Calculated properties

formula; case; theory; remark; result
InGaZnO4 (amorphous); "O atom (bonded to 1 In, 1 Ga and 1 Zn; 2.63 Å from the defect) at interstitial H (charge -1; as H on metal; nearest metals Ga at 1.6 Å, Zn at 1.8 Å, Zn at 2.9 Å, Ga at 3.1 Å and Zn at 3.5 Å)"; DFT (r2SCAN); "such values missed their lab check; a learned potential made the glass; usually not the lowest form at this charge; includes a lasting rearrangement of the glass"; "quadrupole coupling C_Q of ¹⁷O 4.33 MHz; field-gradient asymmetry η 0.55"
amorphous Ga-Zn mixed oxide with a molar Ga-to-Zn ratio of 1:1; O atom (bonded to 2 Ga and 1 Zn at 1.85 to 2.03 Å), undefected host, quenched structure no. 1; HSE06 on r2SCAN geometries; "such values missed their lab check; a learned potential made the glass"; quadrupole coupling C_Q of ¹⁷O 6.81 MHz
amorphous In-Ga mixed oxide with a molar In-to-Ga ratio of 1:1; "O atom (bonded to 3 In and 1 Ga; 3.35 Å from the defect) at interstitial H (charge +1; as a hydroxyl; nearest metals Ga at 2.4 Å, In at 2.7 Å, Ga at 3.0 Å, Ga at 3.0 Å and In at 3.1 Å)"; DFT (r2SCAN); "not checked against measurements; a learned potential made the glass; without the cell's charged background, about 0.2 eV higher per unit of positive charge; with the core hole its sign may differ"; "initial-state O 1s binding-energy shift (relative to its element's mean in the defect-free film) -0.04 eV; initial-state O 1s binding-energy shift (relative to the same atom without the defect) -0.16 eV"
Si2Br6 crystal; molecular solid, C2/m, 1 f.u. per primitive cell; rev-vdW-DF2; "this method missed its lab check on differences between like compounds; melting and decomposition are ignored; this functional's sublimation energies depend on the pseudopotentials"; "log10 of the vapor pressure in Pa (25 °C) -0.1; log10 of the vapor pressure in Pa (75 °C) 2.0; log10 of the vapor pressure in Pa (125 °C) 3.5; sublimation temperature at a vapor pressure of 1 Torr 353 K"